Computed values

crystal  symmetry  functional  directionally averaged hole effective mass (harmonic mean) [m_0]
BaSrSeTe  R3m  SCAN+rVV10  0.466